Simulation summary

MnPdO4 (space group P-1), Cr substituting for Mn, 1 in 6 by PBEsol+DMFT -> max. long-lived d moment (PM state) 2.904 μ_B, maximum short-time (τ = 0) d-shell moment 3.112 μ_B
Au3Cu2Zn3 (space group P-62m), (10-10) facet, d_slab = 6.0 Å by DFT (LDA) (remark: doubtful: it includes the strain energy of another functional's geometry) -> surface energy σ 1.75 J/m2
In2AlSb3 (space group P1), Si_Sb (next to 3 Al, 1 In and 2 Sb), 1/18 substitution by PET-OMat-S (machine-learned potential) -> substitution energy 0.67 eV
LaAuS2 (space group Pmma), (001) facet, d_slab = 17.3 Å by hybrid DFT (HSE06) -> E_vac − E_VBM 4.94 eV
VSe2 (space group P-6m2), free-standing 2D crystal, 1 ML by rVV10 -> energy of cleavage 0.44 J/m2
CsAuSe2S (space group C2/c), (001) facet, d_slab = 3.5 Å by r2SCAN+D3(BJ)+SOC -> E_vac − E_CBM 2.65 eV
Ti2AlC MAX phase by optB88-vdW -> DOS within ~0.4 eV of EF 0.406 states/eV per atom
Rh3Ni (space group Pm-3m) by DFT (r2SCAN) -> DOS within ~0.2 eV of EF 0.905 states/eV per atom, spin polarization ratio near the Fermi energy -31.68 %, largest local spin magnetic moment μ_spin 0.959 μ_B
CaNiIn2 (space group Cmcm), (001) facet, d_slab = 3.8 Å by HSEsol -> workfunction 3.57 eV
HfZr2Au (space group P4/mmm) by SevenNet-l3i5 (machine-learned potential) -> atomic volume 21.5 Å³ per atom
YMnSiN (space group P4/nmm), (100) surface, 7.2 Å film by DFT (PBEsol) -> calculated energy gap 0.00 eV
Ta3Au2 (space group I4/mmm) by DFT (PBEsol) (remark: doubtful: it relaxed to a cell whose proportions differ from the given one's by over 8%) -> atomic volume 17.2 Å³ per atom
Pd3Au4 (space group Immm), Pd_Au^0 (next to 4 Au and 8 Pd), supercell size: 35 atoms by r2SCAN+SOC -> DOS within ~0.4 eV of EF 0.737 states/eV per atom
CdZn2Se3 (space group Cc) by hybrid DFT (HSE06) -> atomic volume 24.9 Å³ per atom
Ca2Zn4GeSi3 (space group C222), In substituting for Si (5-fold site), 1 in 9 by PET-OMat-S (machine-learned potential) -> substitution energy 0.55 eV
Li2AlGaTeSe3 (space group P1) by PBE0 -> calculated energy gap 3.82 eV